* 2H-barium manganese trioxide (P6_3/mmc): DFT (r2SCAN) calculated density 5.88 g cm⁻³, cohesion energy 5.38 eV atom⁻¹ [experiment: BaMnO3 (β, hexagonal, P63/mmc): density = 6.07 g/cm³ (pycnometry)]
* intermetallic CoNi4Sn (F-43m): DFT (r2SCAN) calculated density 9.27 g cm⁻³, cohesion energy 4.32 eV atom⁻¹, DOS at the Fermi level 0.979 per eV per atom
* intermetallic TcMnSn4 (I422): DFT (r2SCAN) calculated density 8.61 g cm⁻³, cohesion energy 3.78 eV atom⁻¹, DOS at the Fermi level 0.363 per eV per atom
* calcium scandium arsenide Ca3ScAs3 (R3c): DFT (r2SCAN) calculated density 3.88 g cm⁻³, E_hull (compound itself excluded from the hull) -3 meV atom⁻¹, cohesion energy 4.14 eV atom⁻¹
* sodium molybdenum fluoride Na2MoF6 (P4_2/mnm): r2SCAN+U calculated density 3.35 g cm⁻³, E_hull (compound itself excluded from the hull) -9 meV atom⁻¹
* titanium vanadium gallium telluride Ti4VGaTe2 (I4/mcm): DFT (r2SCAN) calculated density 6.89 g cm⁻³, cohesion energy 4.38 eV atom⁻¹, DOS at the Fermi level 0.892 per eV per atom
* HfCO4 (I41/amd): DFT-PBE calculated density 7.42 g cm⁻³, E_hull (compound itself excluded from the hull) 172 meV atom⁻¹, cohesion energy 6.69 eV atom⁻¹
* Zn4AlP (F-43m): DFT (LDA) calculated density 1.72 g cm⁻³